crystal & symmetry & system & theory & remark & strain normal to the plane (at 1.4% shear strain) [%] & strain normal to the plane (at 2.4% shear strain) [%] & strain normal to the plane (at 3.5% shear strain) [%] & strain normal to the plane (at 7% shear strain) [%] & strain normal to the plane (at 10.5% shear strain) [%] & strain normal to the plane (at 14% shear strain) [%] \\
\hline
AlN & P6$_3$mc, no. 186 & periodically ordered alloy containing 1 Sn_Al per 8 Al lattice sites, wurtzite phase, neutral Al$_7$SnN$_8$ cell with P3m1 symmetry, sheared on the (10$\bar{1}$0) plane in the [$\bar{1}$2$\bar{1}$0] direction, all other stresses relaxed to zero & r²SCAN & run without spin, though a magnetic state lies lower at the highest stress & 0.2 & 0.2 & 0.3 & 0.6 & 1.1 & 1.7 \\